DFT results

1. ordered Mg0.5Hg0.5I, (11-20) thin film, around 8 Å in thickness, indices relative to the ordered structure's axes, outermost I exchanged for Br: HSE06+D3(BJ) calculated band gap 2.58 eV